crystal; space group; system; method; remark; result
Mg-Ti-Fe compound MgTiFe4; F-43m, cubic; +0.5% [111] uniaxial strain; DFT (LDA); -; "energy relative to the unstrained cell 0.276 meV/atom; uniaxial stress, positive in tension 1.417 GPa"
Ta4Sn4TeSe3; I4mm, tetragonal; (001) plane strained biaxially by +2%; r2SCAN+D3(BJ); doubtful; energy relative to the unstrained cell 9.653 meV/atom
gallium vanadium oxide GaVO4; Cmcm, orthorhombic; +0.75% [100] uniaxial strain; DFT (PBEsol); -; "energy relative to the unstrained cell 0.360 meV/atom; uniaxial stress, positive in tension 1.459 GPa"
Ga3AlSe3S; P3m1; -0.75% biaxial strain in the (0001) plane; PET-MAD-S 1.6+D3(BJ) (machine-learned potential); -; "energy relative to the unstrained cell 1.090 meV/atom; mean in-plane stress, positive in tension -1.001 GPa"
potassium barium phosphide KBaP; F-43m, cubic; (110) plane strained biaxially by +2.4%; DFT (PBEsol); -; "energy relative to the unstrained cell 5.087 meV/atom; mean in-plane stress, positive in tension 1.009 GPa"
scheelite-type MoBaO4; -; +3% uniaxial deformation along [100], cell otherwise fixed; PET-MAD-S 1.6 (machine-learned potential); -; "energy relative to the unstrained cell 4.233 meV/atom; uniaxial stress, positive in tension 2.647 GPa"
Mg-Pd-Pt compound Mg5Pd4Pt; P4/mmm, tetragonal; +1.12% [100]/[001] shear strain; mBEEF; -; "energy relative to the unstrained cell 0.481 meV/atom; shear stress 0.900 GPa"
Ta-W-Cu compound TaW3Cu2; Cmmm, orthorhombic; -1.5% [010] uniaxial strain; EAM (force field); doubtful: it relaxed to a cell whose proportions differ from the given one's by over 8%; "energy relative to the unstrained cell 2.789 meV/atom; uniaxial stress, positive in tension -3.878 GPa"
Ag-Cu-Ni-Sn compound Ag4CuNiSn2; Pm, monoclinic; +0.5% [100] uniaxial strain; PET-OMat-S (machine-learned potential); -; "energy relative to the unstrained cell 0.049 meV/atom; uniaxial stress, positive in tension 0.168 GPa"
U-Sn compound USn3; P4/mmm, tetragonal; (110) plane strained biaxially by +1.5%; SevenNet-0 (machine-learned potential); -; "energy relative to the unstrained cell 3.079 meV/atom; mean in-plane stress, positive in tension 1.342 GPa"
Rh; Fm-3m; -1% biaxial strain in the (110) plane; MEAM (force field); -; "energy relative to the unstrained cell 4.904 meV/atom; mean in-plane stress, positive in tension -5.804 GPa"
Ta-Pd compound TaPd7; I4/mmm, tetragonal; (110) biaxial strain, ε∥ = +3%, ε⊥ = 0; EAM (force field); -; "energy relative to the unstrained cell 28.91 meV/atom; mean in-plane stress, positive in tension 9.253 GPa"
Na2BePbP2; P3m1; -2% biaxial strain in the (0001) plane; DFT (LDA); -; "energy relative to the unstrained cell 7.703 meV/atom; mean in-plane stress, positive in tension -3.070 GPa"
yttrium cobalt bismuth antimonide Y6CoBiSb; P-6, hexagonal; (10-10) plane strained biaxially by +2%; DFT (r2SCAN); -; "energy relative to the unstrained cell 6.015 meV/atom; mean in-plane stress, positive in tension 1.743 GPa"
bismuth telluride BiTe; Fm-3m, cubic; (001) plane strained biaxially by +0.75%; GFN1-xTB (tight binding); -; "energy relative to the unstrained cell 2.513 meV/atom; mean in-plane stress, positive in tension 1.576 GPa"
Ta-W compound TaW7; P4/mmm, tetragonal; (100) plane strained biaxially by -1%; EAM (force field); -; "energy relative to the unstrained cell 5.513 meV/atom; mean in-plane stress, positive in tension -5.607 GPa"